Simulation summary

With r²SCAN+U+rVV10, we obtain for Pb3TiO4 (space group Cm) a volume of 17.4 Å³ per atom. With r²SCAN, we obtain for LaCoGe (space group I41md) a shear modulus of 38 GPa and a Young's modulus of 97 GPa. With r²SCAN, we obtain for Pd2C (space group Amm2) a density of 9.89 g/cm³, a cohesive energy of 4.67 eV/atom and a states at Fermi level of 0.27 per eV per atom. Calculations on YOsO4 (space group P21/c) with r²SCAN yield a density of 7.82 g/cm³, an energy above competing phases of -26 meV/atom and a cohesive energy of 6.27 eV/atom. Calculations on BaAlRhO4 (space group Pmmn) with r²SCAN yield an energy of formation of -2.38 eV per atom. With r²SCAN+rVV10, we obtain for SnSe7 (space group P1) a density of 4.80 g/cm³, an energy above competing phases of 37 meV/atom, a cohesive energy of 2.93 eV/atom and a states at Fermi level of 0.03 per eV per atom. With r²SCAN, we obtain for Zn3Fe2Al4Te12 (space group I-42m) a bulk modulus of 34 GPa. With r²SCAN+rVV10, we obtain for MgMoF8 (space group P21212) an energy of formation of -3.02 eV per atom.